First-principles data

DFT-PBEsol run on In3Ga3PAs5 [R3], neutral As-on-Ga antisite, 24-atom cell, from the pure elements finished: formation enthalpy = 1.73 eV
DFT-PBE run on NiNbSi(101) slab [P42/mmc], 9.9 Å film finished: work function Φ = 3.42 eV
DFT-r2SCAN run on rock-salt calcium selenide [Fm-3m] finished: Voigt-Reuss-Hill Poisson ratio ν_VRH = 0.218, polycrystalline longitudinal elastic wave velocity v_l = 5.160 km/s, transverse elastic wave velocity in the polycrystal = 3.097 km/s, Debye temperature derived from elastic moduli = 343.2 K
DFT-PBEsol run on BeNaAs(11-20) slab [P63/mmc], 9.6 Å film finished: ionization energy = 4.63 eV
GLLB-SC run on TiZr2S3Se3 [R3] finished: direction-averaged hole mass m_h (harmonic mean) = 0.301 mₑ
DFT-PBE run on SnTiSrBaO6 [F-43m] (remark: doubtful: it includes the strain energy of another functional's geometry) finished: enthalpy of mixing ΔH_mix from the Fm-3m end members Ba2TiSnO6 and Sr2TiSnO6 = 4.558 meV/atom
DFT-r2SCAN run on TiHf4C2N3 [Cm], Bi incorporated on the Hf sublattice (BiHf) (site 2 of 4), 1 in 12 finished: a-axis length = 5.602 Å, length of lattice vector b = 3.234 Å, c = 13.25 Å, avg. dopant–NN distance (6 neighbors) = 2.447 Å, atomic volume change ΔΩ/Ω_0 = 2.659 %
DFT-PBEsol run on SnSiO4 [C2221], (110) surface, 5.1 Å film finished: calculated min. direct gap = 2.923 eV